Calculated properties

compound & space group & case & theory & unit cell dimension c [Å] & D$_{calc}$ [g/cc] & mean nearest-neighbour distance [Å] & minimum first-shell coordination distance d$_{min}$ of Ta [Å] & distance from tantalum to the furthest atom in its first coordination sphere [Å] & out-of-plane strain ε$_⊥$ for the (100) orientation [%] \\
\hline
Co$_6$NbTa & P4/mmm, #123 & (100)-plane biaxial strain: +2.4% & DFT-PBE & 7.437 & 10.62 & 2.570 & 2.570 & 2.629 & -2.263 \\